Simulation summary

Calculations on HBr adsorbed on bare rutile GeO2(110) (coverage 0.93 per nm², reacted: split into Br (on Ge) and H (on O), 1 Br-H bond opened) with r²SCAN+rVV10 yield a nonlocal vdW term of the adsorption energy of -0.24 eV.